Computed values

GGA-PBEsol run on Na₄PdPtSe₄ (Cm, No. 8) finished: longitudinal acoustic velocity (polycrystalline average) = 3.169 km s⁻¹, polycrystalline shear wave velocity = 1.609 km s⁻¹, θ_D from elastic constants = 190.9 K
MACE-MPA-0 (machine-learned potential) run on ZrNbMoIr (F4̄3m, No. 216) finished: longitudinal acoustic velocity (polycrystalline average) = 5.507 km s⁻¹, polycrystalline shear wave velocity = 2.732 km s⁻¹, θ_D from elastic constants = 353.6 K
GGA-PBEsol run on Ti₆AlGaC₂ (Fm3̄m, No. 225) finished: longitudinal acoustic velocity (polycrystalline average) = 8.011 km s⁻¹, polycrystalline shear wave velocity = 4.736 km s⁻¹, θ_D from elastic constants = 647.0 K
GGA-PBEsol run on Sc₂TiRuAl₂ (I4mm, No. 107) finished: longitudinal acoustic velocity (polycrystalline average) = 6.407 km s⁻¹, polycrystalline shear wave velocity = 3.612 km s⁻¹, θ_D from elastic constants = 466.7 K
GGA-PBEsol run on Mo8CrW (P-1) finished: longitudinal acoustic velocity (polycrystalline average) = 6.380 km s⁻¹, polycrystalline shear wave velocity = 3.384 km s⁻¹, θ_D from elastic constants = 456.5 K
MACE-MPA-0 (machine-learned potential) run on ScPdSn (F4̄3m, No. 216) finished: longitudinal acoustic velocity (polycrystalline average) = 4.130 km s⁻¹, polycrystalline shear wave velocity = 2.034 km s⁻¹, θ_D from elastic constants = 241.4 K
GGA-PBEsol run on RbK3Br4F4 (Amm2) finished: longitudinal acoustic velocity (polycrystalline average) = 3.101 km s⁻¹, polycrystalline shear wave velocity = 1.489 km s⁻¹, θ_D from elastic constants = 172.2 K
GGA-PBEsol run on Y₂Ag₃Pt₃P₂ (Fmm2, No. 42) finished: longitudinal acoustic velocity (polycrystalline average) = 4.271 km s⁻¹, polycrystalline shear wave velocity = 2.163 km s⁻¹, θ_D from elastic constants = 275.8 K